DFT results

Sc-doped wurtzite AlN with Sc on 27.1% of cation sites, film orientation (0001), 0% biaxial strain, single quasi-random Al<sub>35</sub>Sc<sub>13</sub>N<sub>48</sub> supercell, mono-domain
functional: LDA
remark: not checked against measurements
d<sub>33</sub>,f along the film normal: 11.24 pm/V

Zn/Ti co-substituted wurtzite Al<sub>0.67</sub>Sc<sub>0.33</sub>N with cation-site fractions of 8.33% Zn and 8.33% Ti, zero stress, one Al<sub>24</sub>Sc<sub>16</sub>Ti<sub>4</sub>Zn<sub>4</sub>N<sub>48</sub> special quasirandom structure (SQS), single-domain
functional: r²SCAN+rVV10
remark: this method missed its lab check; functionals disagree widely
d<sub>33</sub>,f of a substrate-clamped film along the c axis: 18.28 pm/V

polar orthorhombic (Pca21) ZrO2 with Ce on 6.25% of the cation sites, (111) film at +2% biaxial strain, one quasi-random Zr30Ce2O64 cell, single domain, axis 1 the long one and 3 along the polarization as counted from fluorite
functional: LDA
remark: not checked against measurements
d<sub>33</sub>,f along the film normal: -0.60 pm/V

polar orthorhombic (Pca21) ZrO2 with Y on 6.25% of the cation sites and Nb on 6.25% of the cation sites, (001) film at +2% biaxial strain, one quasi-random Zr28Y2Nb2O64 cell, single domain, axis 1 the long one and 3 along the polarization as counted from fluorite
functional: r²SCAN+rVV10
remark: not checked against measurements
d<sub>33</sub>,f along the film normal: -7.45 pm/V